formula, system, method, remark, increase in inverse thermal conductivity at room temperature [m K/kW]
beta-Si3N4, "interstitial As atom (As_i), charge +2, 1 unpaired electron, no free-carrier scattering, 1e20 defects/cm³, averaged over directions", PBEsol (partly with r2SCAN force constants) + T-matrix and Boltzmann transport, "the same calculation in r2SCAN missed its lab check on dopants that give free carriers; the defect's scattering is probably a little low; leaves out scattering by the defect's spin or reorientation; this method makes the pure crystal's conductivity far too high; rough, as an atom is too loosely held to be harmonic", 4.0